According to rev-vdW-DF2, an antiparallel bilayer of GaSe-type AlSe on ZrS2 in AbC CbbC stacking (stacking listed bottom to top, anions in uppercase, layers strained to a common in-plane lattice constant) (remark: not checked against measurements; sensitive to the choice of valence shells) has an energy relative to AbC AccA stacking of 68.17 meV per unit cell and a perpendicular distance between facing atomic planes of neighbouring layers of 3.620 angstrom.
According to DFT-LDA, wurtzite AlN alloyed with Ga and Lu at 4.17% and 4.17% of the cation sites, respectively (fully relaxed, one Al44Ga2Lu2N48 SQS, uniform switching through the layered hexagonal (P6_3/mmc) structure) (remark: the same calculation in r2SCAN+rVV10 missed its lab check; real films switch at far lower fields) has an intrinsic coercive field from the maximum slope of the switching path, forward of 27.5 MV/cm and a backward intrinsic coercive field (maximum-slope estimate from the switching path) of 27.4 MV/cm.
According to r2SCAN+rVV10, the reaction O-Ta(NtBu)(NEt2)2* + H2O → O-Ta(NtBu)(NEt2)(OH)* + HNEt2 (co-reactant's ligand exchange; following O-H* + Ta(NtBu)(NEt2)3 → O-Ta(NtBu)(NEt2)2* + HNEt2; the grafted Ta is bonded to one O and two OH of the surface) on hydroxylated α-Al2O3(0001) (15.3 bridging OH nm⁻²) (cell area 1.37 nm²) has a d(Ta–O) of the new bond in the product of 1.95 angstrom.
At the DFT (r2SCAN) level, an O atom (bonded to 3 Zn; 2.60 Å from the defect) at interstitial H (charge -1; as H on metal; nearest metals Zn at 1.7 Å, Zn at 1.7 Å, Zn at 2.9 Å, Zn at 3.1 Å and Zn at 3.2 Å) in indium zinc oxide (amorphous, 1 In per 5 Zn) (remark: such values missed their lab check; a learned potential made the glass; usually not the lowest form at this charge) shows a ¹⁷O quadrupole coupling constant (C_Q) of 4.47 MHz and an electric-field-gradient (EFG) asymmetry η of 0.76.
According to RPBE//r2SCAN+rVV10, the reaction O-H* + Ti(OEt)4 → O-Ti(OEt)3* + EtOH (first ligand exchange) on hydroxylated anatase TiO2(001), with 4.7 terminal OH per nm² (1.28 nm² cell) (remark: r2SCAN+rVV10 missed its lab check on barriers; no saddle was found; other bonds change too; the barrier from the intact adsorbed state is unknown; the path ends above the lowest product, and the step's own rise may be far lower; the path is probably at a poor site) has an Ea,overall incl. desorption (largest energy increase from any state to a later one) of 0.56 eV.
According to r2SCAN+rVV10, Hf0.5Zr0.5O2 + 6.25 at.% Ba + 6.25 at.% W (cation basis), orthorhombic Pbca, antipolar (stress-free, Hf14Zr14Ba2W2O64 SQS supercell, one configuration) (remark: not checked against measurements) has a shortest lattice parameter of the pseudocubic cell of 5.067 angstrom, an intermediate-length cell edge in the pseudocubic setting of 5.118 angstrom and a longest pseudocubic lattice parameter of 5.260 angstrom.
At the PBEsol on HSE06 geometries level, a C substitutional on O neighboring an Al substitutional on Zr in m-zirconium oxide (charge 0, spin 1/2, on the O site with 3 Zr at a mean 2.09 Å, about C1 symmetry, nucleus: Zr with 7 O at 2.03 to 2.34 Å, 3.31 Å from the atom with the most spin) (remark: this charge is never the stable one; the isotropic part is numerically unsure by about 3 MHz; the isotropic part lacks core polarization) shows an isotropic ⁹¹Zr HFCC of -8.64 MHz.
According to LC-ωPBE-D3(BJ)/SMD//B3LYP-D4, the aqueous cleavage of the Ge-Ge bond of Ge(OGeH3)(GeH3)2-GeH3 (a cluster model of germanium under its native oxide) by OH⁻ (3 further explicit waters, etchant at 1 mol/L, direct path with no adduct) (remark: this method missed its lab check; a structure keeps a stray imaginary mode) has a ΔG of the intermediate vs. separated reactants (bond broken, new group bound to the center, 25 °C) of 75.4 kJ mol⁻¹.
At the DFT (PBEsol) level, polar orthorhombic (Pca21) Hf0.5Zr0.5O2 with Ca on 6.25% of the cation sites and compensating vacancies on 3.12% of the O sites (+2% biaxial strain relative to the polar phase's (001) plane, lowest-energy orientation for this phase, one Hf15Zr15Ca2O62 SQS cell) (remark: not checked against measurements) shows a shortest lattice parameter of the pseudocubic cell of 4.986 angstrom, an intermediate-length cell edge in the pseudocubic setting of 5.140 angstrom and a longest pseudocubic lattice parameter of 5.354 angstrom.
At the HSE06 ΔSCF on r2SCAN geometries level, an O atom (neighbours Ga at 1.83 Å (which has 4 O), Ga at 1.93 Å (4 O), Ga at 2.11 Å (5 O); 1.51 Å from the defect) at an O vacancy (charge +2; the missing O was bonded to 3 Ga; nearest metals Ga at 1.9 Å, Ga at 1.9 Å, Ga at 2.1 Å, Ga at 3.2 Å and Zn at 3.5 Å) in gallium zinc oxide (amorphous, 2 Ga per 1 Zn) (remark: not checked against measurements; a learned potential made the glass; includes a lasting rearrangement of the glass; without the cell's charged background, about 0.2 eV higher per unit of positive charge) shows an O 1s BE shift vs. mean O BE of the defect-free film of 0.44 eV.
At the RPBE//r2SCAN+rVV10 level, the etch step CF3I(g) → CF2 (on 1 Ga) + F (on 1 Ga) + I (on 1 P) (CF3I breaking its C-I bond) on bare (110) facet of GaP (1.25 nm² supercell) (remark: not checked against measurements) shows a reactant adsorption energy before reaction (negative means binding) of 0.04 eV and a reaction energy relative to the separated reactants of 0.46 eV.
At the hybrid DFT (HSE06) level, a N substitutional on O neighboring a N substitutional on O in MgO (magnesia) (most stable geometry for each charge state) (remark: not checked against measurements) shows a relaxation volume for q = +3, EF at the VBM of 22.2 Å^3 and a relaxation volume at charge +3, Fermi level at the bottom of the conduction band of 53.2 Å^3.
At the DFT (PBEsol) level, rhenium diffusion along the (11-22)[1-100] symmetric tilt grain boundary in hexagonal close-packed ruthenium (remark: the same calculation in r2SCAN missed its lab check) shows a relative energy of substitutional Re, referenced to the most stable Re state there of 0.00 eV and an energy difference between the substitutional Re–vacancy pair on Ru sites and the most stable state of Re there of 2.48 eV.
At the RPBE//rev-vdW-DF2 level, the reaction AlCpCl* → AlCl* + (Cp)* on Al/Cu-terminated η2-CuAl(001) (axes b < c < a) (remark: this method puts whole depositions too far uphill) shows a reaction energy relative to isolated adsorbed species, without coadsorbate interactions of 0.09 eV.
At the RPBE//r2SCAN+rVV10 level, the ligand transfer F* + Al(CH3)3 → CH3* + AlF(CH3)2, which hands CH3 to a top Y atom (originally bonded to 3 O and 3 F) on fluorinated bixbyite Y2O3(111), with 3.1 F per nm² (1.94 nm² cell) (remark: not checked against measurements) shows a ΔEr from isolated reactants to desorbed products of 1.03 eV, a ΔE from separated reactants to adsorbed products, prior to desorption of -0.48 eV and an energy of the desorbed gaseous product relative to its adsorbed state of 1.51 eV.
According to HISS, Li at a substitutional site in cubic diamond (carbon) (total magnetization (μB): 3 for q = 0, 2 for q = -1) (remark: the spin is unsure; this method missed its lab check) has an ε(0/-1) − Ev of 2.77 eV and an Ec − ε(0/-1) of 3.25 eV.
At the B3LYP-D4/C-PCM level, the transition state in the aqueous oxidation of the Ge-H bond of GeH(SiH3)2-H (a cluster model of SiGe) by H2O2 with NH3 (3 further explicit waters, etchant at 1 mol/L, its parts already together, one-step oxidation; at this point: Ge-O forms, H-O forms, Ge-H breaks, O-O breaks and H transfer) shows a germanium–hydrogen separation along the bond to the leaving group of 1.646 angstrom, a magnitude of the imaginary wavenumber of 765 1/cm, a forming Ge–O bond distance of 2.813 angstrom and an angle θ between the incipient bond and the bond to the leaving group (LG) of 17 deg.
According to hybrid DFT (HSE06), a Mg substitutional on Ga neighboring a Fe substitutional on Ga in GaN (gallium(III) nitride) (charge 0, spin 2, about Cs symmetry, nucleus: Ga with 4 N at 1.93 to 1.96 Å, 3.2 Å from the atom with the most spin, mean of 2 alike) (remark: the isotropic part lacks core polarization) has a smallest-magnitude principal value of the ⁶⁹Ga hyperfine tensor of 16.5 MHz, a gallium-69 hyperfine parameter along the principal axis of second-strongest coupling of 17.1 MHz and a largest-magnitude principal value of the ⁶⁹Ga hyperfine tensor of 22.9 MHz.
According to r2SCAN+rVV10//rev-vdW-DF2, the elementary step CH2C(OH)CHCO* + * → CH2C(O)CHCO* + H* on Rh(100) (remark: not checked against measurements) has a reaction energy relative to isolated adsorbed species, without coadsorbate interactions of -0.74 eV.
At the rev-vdW-DF2 level, the reaction NH2* → NH* + H* on Mo(321) precovered with 14.4 NH per nm² (1.11 nm² cell) (remark: the barrier may be too high, as the path starts above the reactants' lowest state; the layer rearranges into a higher form than its reference, and a lower one may exist; the search may have missed a lower arrangement of the layer) shows a TS N···H distance (bond cleavage) of 1.24 angstrom, an absolute value of the transition-state imaginary frequency, frozen slab of 961 1/cm, a net adsorbate charge at the transition state from Bader analysis of -0.68 e and a change in forward activation energy on including zero-point energy of -0.16 eV.
At the DD-PBE0 on r2SCAN+rVV10 geometries level, B1 ZnO with 4 substitutional Be on the Zn sublattice per 16-formula-unit supercell (one quasirandom arrangement, vanishing stress tensor, sp. gr. P1) (remark: not checked against measurements; the rock-salt cell is probably only metastable; the rock-salt cell is far from its ideal form; functionals give different forms of the rock-salt cell) shows a calculated band gap Eg of 3.5 eV.
According to HSE06 on r2SCAN geometries, an In atom (bonded to 6 O; 3.61 Å from the defect) at interstitial H (charge -1; as a hydroxyl; nearest metals Zn at 2.3 Å, Zn at 2.4 Å, Ga at 2.6 Å, In at 2.6 Å and In at 3.0 Å) in amorphous In-Ga-Zn oxide (In:Ga:Zn = 1:3:2) (remark: such values missed their lab check, which had only other elements; a learned potential made the glass; metals trap two of the electrons, and in HSE06 such forms are almost never as stable as charge +1) has a C_Q (e²qQ/h) of ¹¹⁵In of 120 MHz.
At the PBE0-D3(BJ) on r2SCAN+rVV10 geometries level, the reaction Si-O + NH3 → Si-NH2 + H-O of one molecule with one Si-O bond in amorphous phase of La2Si2O7 (for one 1.62 Å Si–O bond chosen for a low-energy transition state, attacked Si bonded to 4 O, leaving O bonded to 1 Si and 2 La at 85° and 125° to that bond) (remark: the same calculation in r2SCAN+rVV10 missed its lab check on reaction energies; a learned potential made the glass; other bonds change too; the search is unsure in glasses with a metal) shows an overall reaction energy from the free gas molecule and guest-free glass to the product (negative if downhill) of -0.02 eV.
According to r2SCAN+rVV10, a surface Ge atom (bonded to Cl and 2 Si, and to O of the adsorbate; 2.1 Å below the adsorbate-free surface's top heavy atom) beside reacted RuO4 (split into O2Ru (on Ge and Si), O (on Ge and Si) and O (on Si)) on chlorine-passivated Si0.5Ge0.5(100)-2×1 surface (one Cl on each dimer atom) (adsorbed at a surface density of 0.82 × 10¹⁴ per cm²) (remark: one random arrangement of the alloy; other products may be lower) has a bond length d(Ge-Cl) of 2.14 angstrom, a shortest Ge-Si bond distance of 2.36 angstrom, a largest bond length d(Ge–Si) of 2.37 angstrom and a Ge(surface)-O(adsorbate) bond distance of 1.80 angstrom.
At the r2SCAN with half a core hole level, a hydroxyl's O at interstitial H (charge +1) in amorphous oxide with a metal composition of In:Ga:Zn = 4:1:1 (remark: such values missed their lab check; a learned potential made the glass; some sites aren't minima in HSE06; some sites include a lasting rearrangement of the glass) shows an O K-edge XANES onset shift vs. the same atom without the defect (max of 30 sites) of 2.59 eV, a 1σ(ΔE_onset) for O K-edge absorption over 30 sites of 0.39 eV, an O K-edge XANES onset-energy shift relative to the defect-free host at the same atom, averaged over the 4 sites coordinated by 2 In of 2.06 eV, a mean shift of the O K-edge absorption onset for the 4 sites coordinated by 2 In and 1 Ga, relative to the same atom in the defect-free structure of 2.04 eV, a mean shift of the O K-edge absorption onset for the 6 sites coordinated by 2 In and 1 Zn, relative to the same atom in the defect-free structure of 1.86 eV and an O K-edge XANES onset-energy shift relative to the defect-free host at the same atom, averaged over the 11 sites coordinated by 3 In of 2.07 eV.
According to transition-state theory with Eckart tunneling on CCSD(T)//ωB97X-D3(BJ), the gas-phase abstraction SiCl(CH3)3 + Cl → SiCl(CH2)(CH3)2 + HCl (remark: this method's rates of abstraction were about tenfold off measurements) has a log₁₀ of the rate coefficient in cm³ molecule⁻¹ s⁻¹ at 100 °C in the high-pressure limit of -11.8, a log₁₀ of the rate coefficient in cm³ molecule⁻¹ s⁻¹ at 200 °C in the high-pressure limit of -11.8, a log₁₀ of the rate coefficient in cm³ molecule⁻¹ s⁻¹ at 300 °C in the high-pressure limit of -11.7 and a log₁₀ of the rate coefficient in cm³ molecule⁻¹ s⁻¹ at 400 °C in the high-pressure limit of -11.7.
At the r2SCAN+rVV10 level, the band of the rock of CH3 bonded to Si (mixed with the antisymmetric Si-C stretch of CH3 bonded to Si; the 2nd highest in wavenumber of 3 such; 2 modes per cell) at the reacting site before the step O-SiMe3* + ZnEt2 → O-ZnEt* + SiMe3Et (earlier: SiMe3(NMe2) binds at O-H and loses NMe2 as HNMe2) on (101) surface of α-cristobalite SiO2 with 4.9 Q³ silanols/nm² (1.6 nm² surface cell) (remark: such values missed their lab check in r2SCAN+rVV10) shows an intensity-weighted average harmonic wavenumber of 763 1/cm and a harmonic vibrational frequency upon H-to-D isotopic substitution of 621 1/cm.
According to HSE06 on r2SCAN geometries, a single interstitial Zn atom in a-GeO2 (charge state q = +2, arithmetic mean over cells) (remark: not checked against measurements; a learned potential made the glass) has an energy barrier to migrate 10 Å from the most stable site of 1.41 eV.
According to DFT (r2SCAN), a Be interstitial in hexagonal NbB2 (niobium diboride) in P6/mmm, no. 191 (remark: not checked against measurements; the ideal crystal is unstable in this method; it pushes an atom of B off its site) has a solution energy of Be relative to bulk Be of 5.02 eV.
According to ωB97X-D3(BJ), the transition state of the gas-phase insertion Pt(CH3)3Cp + SiF2 → Pt(SiF2CH3)(CH3)2Cp (singlet PES) (remark: spin-contaminated) has a breaking platinum–carbon bond distance of 2.23 angstrom, a Pt–C Mayer BO (bond being broken) of 0.62, a forming Pt–Si bond length of 2.23 angstrom, a Mayer's bond order for the nascent platinum-silicon bond of 1.06, a forming Si–C bond length of 2.43 angstrom and a Mayer's bond order for the nascent silicon-carbon bond of 0.40.
According to TASK, an O vacancy with added 2 F near the interface of amorphous La2O3 on amorphous HfO2 (0.5 Å into the amorphous HfO2 from interface 1) (remark: one site in one model; a metastable level in HSE06; includes a wider rearrangement of the stack; involves a charge at which the stack's own anions bond to each other; its depth differs with its charge; the same calculation in HSE06 missed its lab check) has a Fermi level above the amorphous La2O3 VBM at which charge states +2 and +1 have equal formation energy of 1.09 eV.
According to RPBE on r2SCAN geometries, Sc diffusion via vacancies in trigonal Ta2N (tantalum heminitride) in P-31m, no. 162 (substitutional on the Ta site, paired with V_Ta) (remark: the same calculation in r2SCAN missed its lab check) has a diffusion activation energy at constant vacancy concentration of 3.56 eV.